First-principles data

Q: What does WC give for ordered Hf2.5Ti1.5Ru [P1] (remark: doubtful: it includes the strain energy of another functional's geometry)?
A: The excess enthalpy over a mechanical mixture of I4/m Ti4Ru and I4/m Hf4Ru is 30.92 meV atom⁻¹.